Simulation summary

[Hartree-Fock] zinc-blende magnesium selenide, point defect Cr_Mg, dopant: Cr, 3.7%: net spin magnetic moment per cell = 4 μB, maximum atom-resolved spin moment = 3.768 μB
[SCAN+rVV10] Sr2MgSb2 in Cmc21, no. 36, (100) surface, thickness t = 7.1 Å: electron affinity (EA) = 3.37 eV
[AM05] GeSi7C2 in Cm, no. 8: theoretical energy band gap = 0.00 eV
[r²SCAN] Hf5RhSb2 in I4/mcm, (101) surface, 7.3 Å film: vacuum work function = 3.70 eV
[PBEsol] Au2Cu in P-62m, (10-10) surface, 6.5 Å film: vacuum work function = 5.14 eV
[r²SCAN] MoVSe2Te2 in Pm, no. 6: magnetic moment per atom = 0.14 μB/atom
[r²SCAN] BaGaBO3F2 in P63/m, no. 176, point defect Na_Ba, substitution level 1/6: net spin magnetic moment per cell = 1 μB, maximum atom-resolved spin moment = 0.070 μB
[PBEsol] HfAg4Zn5 in P4/mmm, no. 123, (110) surface, thickness t = 8.7 Å: surface formation energy = 1.26 J/m2
[r²SCAN] Ba2SrSb2 in P-3m1, no. 164: theoretical widest band gap in the vicinity of the Fermi level = 0.567 eV, theoretical energy gap between occupied and unoccupied states = 0.567 eV
[HSE06] Zr4CuSe4S4 in F-43m, (001) surface, 5.2 Å film: theoretical energy band gap = 0.00 eV
[r²SCAN] Ga5N2P2Sb in Cm, no. 8, point defect V_Ga^0 (site 3 of 5), 30-atom supercell, elemental reference states: formation energy = 3.11 eV
[mBEEF] MgZnO2 in P4/nmm, no. 129, (100) surface, thickness t = 9.0 Å: ionization energy = 4.99 eV
[r²SCAN+rVV10] Cs4RhO4 in C2/m, no. 12, point defect P_O, substitution level 1/16 (remark: doubtful): theoretical widest band gap in the vicinity of the Fermi level = 0.613 eV
[HSE06] Sr2BiI in R-3m, no. 166, (11-20) surface, thickness t = 7.3 Å: theoretical energy band gap = 0.77 eV
[PBEsol] Cs3RbLi2Sb2 in Pm, no. 6: onset energy of strong light absorption (abs. coeff. 10/μm) = 1.725 eV, optical reflectance for 589 nm light = 39.20 %, index of refraction at 589 nm = 3.540, extinction coefficient at 589 nm = 1.637, index of refraction at 193 nm = 0.971, extinction coefficient at 193 nm = 0.931
[HSE06] BaTiV2O8 in P-3m1: formation energy per atom = -2.87 eV atom⁻¹